AlB2-type niobium diboride was studied in optB88-vdW, where its bulk modulus B equals 283 GPa.

Within PBEsol+D3, BiO₆SbSr₂ (R3̄, no. 148) (under 8 GPa) is found to have an electron effective mass of 0.48 m0.

Within r2SCAN+D3(BJ), C₁₄H₁₄N₄Se₆ (P1̄, no. 2) is found to have a heat of formation of 0.0 eV per atom.

Ag₇Co₅Cu₂ (P4/mmm, no. 123) was studied in MACE-MPA-0 (machine-learned potential), where its bulk modulus B equals 118 GPa.